alpha-Al2O3 in R-3c, Hf on Al's site next to interstitial H, in its lowest form at each charge / DD-r2SCAN (remark: the pair may not be bound; not checked against measurements) / lowest eigenvalue of the elastic dipole tensor in charge state +2, with the Fermi level at the VBM (positive for lattice expansion) 14.8 eV / intermediate principal component of the defect elastic dipole in charge state +2, Fermi energy at the valence-band maximum, positive for a defect that expands the host 22.3 eV / largest principal elastic dipole component, q = +2, Fermi level referenced to and set at the VBM (positive sign for lattice dilation) 44.8 eV